Relaxed structures from a DFT study of the aqueous cleavage of the Si-Ge bond of SiH(GeH3)2-GeH3 (a cluster model of SiGe) by HF2⁻ with NH4⁺; 3 further explicit waters, its parts already together

They can include metastable forms and fragments. Learned potentials proposed many of the starting structures.

The reactants' complex (2 F, 3 Ge, 21 H, 1 N, 3 O and 1 Si atoms, singlet), relaxed in B3LYP-D4 in a continuum of water:
31
pbc="F F F"
Ge 0.702 -0.284 3.186
Si -0.393 0.586 1.251
Ge -0.734 2.945 1.405
Ge -2.498 -0.502 0.937
F 2.359 -0.158 -2.188
F 1.625 2.029 -2.113
N -0.196 -1.158 -2.428
O -1.082 1.586 -2.362
O 0.166 -2.964 -0.26
O 2.629 -1.747 -0.049
H -0.118 0.008 4.461
H 2.102 0.342 3.363
H 0.873 -1.813 3.067
H 0.47 0.314 0.076
H -1.539 3.295 2.674
H 0.607 3.709 1.459
H -1.528 3.46 0.183
H -3.032 -0.287 -0.495
H -3.541 0.062 1.926
H -2.392 -2.022 1.186
H 1.986 1.03 -2.137
H -0.486 -1.632 -3.289
H -0.287 -1.807 -1.616
H -0.754 -0.292 -2.297
H 0.805 -0.872 -2.49
H -0.148 1.86 -2.235
H -1.57 2.028 -1.652
H -0.356 -2.857 0.549
H 1.045 -2.553 -0.065
H 2.716 -1.204 0.749
H 2.569 -1.101 -0.794

The products' complex (2 F, 3 Ge, 21 H, 1 N, 3 O and 1 Si atoms, singlet), relaxed in B3LYP-D4 in a continuum of water:
31
pbc="F F F"
Ge -0.024 0.564 1.948
Si -0.127 2.354 0.354
Ge -1.678 2.379 -1.473
Ge -3.67 -0.735 0.666
F -1.09 3.387 1.372
F 0.967 1.242 -0.788
N 0.039 -1.22 -1.578
O 1.529 -3.131 -0.193
O 3.515 0.666 -0.248
O 3.231 -1.589 1.274
H -0.993 0.748 3.141
H -0.34 -0.814 1.324
H 1.397 0.443 2.556
H 1.009 3.309 0.318
H -1.099 3.181 -2.668
H -1.979 0.966 -2.022
H -3.04 3.028 -1.126
H -5.17 -0.645 0.332
H -3.478 -1.556 1.953
H -2.939 -1.431 -0.496
H 2.721 -1.277 2.038
H -3.101 0.677 0.864
H 0.089 -1.337 -2.595
H 0.401 -0.278 -1.315
H 0.605 -1.966 -1.102
H 2.072 -3.719 -0.74
H 2.176 -2.605 0.345
H -0.941 -1.291 -1.283
H 2.59 0.912 -0.488
H 3.366 -0.776 0.723
H 3.965 0.515 -1.092

An intermediate (2 F, 3 Ge, 21 H, 1 N, 3 O and 1 Si atoms, singlet), relaxed in B3LYP-D4 in a continuum of water:
31
pbc="F F F"
Ge -2.247 -0.417 -3.082
Si -1.004 0.148 -1.119
Ge -1.707 2.059 0.142
Ge -2.446 -1.38 0.33
F 0.178 1.202 -2.115
F 3.676 -0.236 -0.844
N 2.269 -2.061 0.667
O 1.615 1.91 1.757
O 0.634 -0.58 2.462
O 2.371 1.727 -0.791
H -1.842 0.345 -4.37
H -2.123 -1.928 -3.404
H -3.754 -0.148 -2.855
H 0.171 -0.665 -0.71
H -1.637 1.81 1.669
H -3.193 2.366 -0.17
H -0.913 3.361 -0.135
H -2.451 -2.902 -0.048
H -3.972 -1.082 0.525
H -1.958 -1.441 1.828
H 3.074 0.681 -0.831
H 1.678 -1.539 1.353
H 2.826 -1.388 0.093
H 2.899 -2.697 1.166
H 1.66 -2.609 0.049
H 1.199 1.057 2.026
H 0.93 2.582 1.9
H 0.757 -0.785 3.403
H -0.301 -0.789 2.277
H 2.061 1.834 0.155
H 1.548 1.564 -1.327

An intermediate (2 F, 3 Ge, 21 H, 1 N, 3 O and 1 Si atoms, singlet), relaxed in B3LYP-D4 in a continuum of water:
31
pbc="F F F"
Ge -2.933 0.72 -2.73
Si -0.94 0.483 -1.428
Ge 0.2 -1.613 -1.608
Ge -2.688 -1.297 1.077
F 0.144 1.547 -2.186
F 3.659 0.292 -0.268
N 2.427 -1.377 1.597
O 0.962 2.4 1.804
O 0.114 -0.105 2.583
O 2.273 2.217 -0.504
H -4.071 1.337 -1.892
H -2.69 1.632 -3.955
H -3.401 -0.656 -3.242
H -0.983 1.098 -0.086
H -0.559 -2.524 -2.596
H 0.282 -2.349 -0.258
H 1.635 -1.417 -2.146
H -3.14 -2.751 0.583
H -2.31 -0.825 -0.442
H -4.159 -0.67 0.98
H 3.048 1.139 -0.39
H 1.559 -0.921 1.969
H 2.886 -0.759 0.896
H 3.077 -1.563 2.368
H 2.174 -2.265 1.149
H 0.592 1.524 2.074
H 0.195 2.989 1.737
H -0.737 -0.476 2.218
H 0.025 -0.179 3.547
H 1.755 2.308 0.351
H 1.603 2.061 -1.199
